First-principles data

Crystal & Space group & System & Theory & Remark & Result \\
\hline
Mn2O(BO3) & P21/c & - & r2SCAN+U & - & formation energy -2.31 eV per atom \\
Ag2SiS3 & P21/c & (001) surface & DFT-r2SCAN & - & IP 5.72 eV \\
F5 Na1 Te1 & Pnma, orthorhombic & - & r2SCAN+rVV10 & - & total magnetic moment per atom 0.00 Bohr magnetons per atom \\
B2 Ni1 O4 & C2/c, monoclinic & - & DFT-r2SCAN & - & B$_{0}$ 215 GPa \\
zinc-blende AlAs & F-43m & - & derived from the RPA on a second structure type (on r2SCAN's orbitals) & - & magnitude of the RPA total-energy difference relative to the rocksalt (B1) phase 355 meV atom⁻¹ \\
Au2RhIn & P4/mmm & (212) surface & DFT-r2SCAN & - & vacuum work function 4.61 eV \\
B4 F2 O6 Sr1 & P$\bar{1}$, triclinic & - & DFT-r2SCAN & - & B$_{0}$ 27 GPa \\
Gd3 Os1 & Pnma, orthorhombic & - & DFT-r2SCAN & the magnetic order is undecided & total magnetic moment per atom 0.00 Bohr magnetons per atom \\